Calculated properties

With r2SCAN, we obtain for Rb2TaCl3F (space group Immm) a theoretical band-gap energy of 0.00 eV.